First-principles data

r²SCAN run on intermetallic Pt2NiCuAl2 in R3m, +6.75% [1-100]/[11-20] shear strain finished: ⟨dNN⟩ = 2.468 Å, d_min(Al–first shell) = 2.451 Å, longest Al–neighbour distance in the first coordination sphere = 2.545 Å
SOGGA run on intermetallic Mg2WAu3 in P4/mmm (remark: without LO-TO splitting) finished: ω_max(Γ) = 264 cm^-1
r²SCAN run on Mg2PtO4 in Imma finished: frequency of the lowest Γ-point optical mode (negative values denote imaginary frequencies) = 138.5 cm^-1, isotropic average of the lattice thermal conductivity tensor at room temperature = 43.69 W m-1 K-1, mean κ_lat of the monoisotopic crystal at room temperature = 44.62 W m-1 K-1
MACE-MPA-0 (machine-learned potential) run on ZnHg4SSeTe3 in Cm finished: bulk modulus = 36 GPa